Simulation summary

Crystal & Symmetry & Method & Volume [Å³/atom] \\
\hline
NaLi$_2$NbSe$_4$ & I$\bar{4}$2m & r2SCAN+rVV10 & 21 \\